DFT results

Cl-terminated Si(111) (initially one Cl per surface Si) with 2.6 Cl atoms per nm² replaced by F, recoil ejection of SiF from the surface, single 7.731 eV recoil event, entire SiF fragment knocked perpendicularly away from the surface, initially held by 3 Si–Si bonds with its Si atom 2.06 Å lower than the highest atom, lateral cell area 1.15 nm², 0 K by r2SCAN molecular dynamics -> potential energy change at 109.73 fs 6.37 eV, potential energy change at 135.88 fs 6.27 eV